DFT results

r²SCAN+rVV10 gives an O vacancy with added H near the interface of amorphous Al2O3 on SnO(001) (1.1 Å into the amorphous Al2O3 from interface 1) (remark: one site in one model; shallow levels aren't counted; a nearby site is lower; a lower state of another sort isn't counted) a stable charge across the gap of SnO of 1 e.